Simulation summary

VReSe4 (vanadium rhenium selenide) [P-6m2] by PBE+D3(BJ) => net spin moment 0.14 μ_B/atom
barium monoferrite (BaFe2S4) [I4/m], +2.4% biaxial strain in the (001) plane by DFT (r2SCAN) => lattice strain Δd/d0 of the (001) planes -0.435 %
Mg2ZrTiO6 (magnesium zirconium titanium oxide) [P4/mmm], optimized at 5 GPa from an initial P4/mmm cell by SevenNet-0 (machine-learned potential) => cell volume per atom 12.4 Å³/atom
TiSnS4 [Imma] by DFT (PBE) => lattice parameter a 6.980 Å, cell parameter along the b axis 7.435 Å, lattice constant c 10.38 Å, crystal density 3.633 g cm⁻³, mean NN distance 2.482 Å, shortest Sn–neighbor distance in the first coordination shell 2.572 Å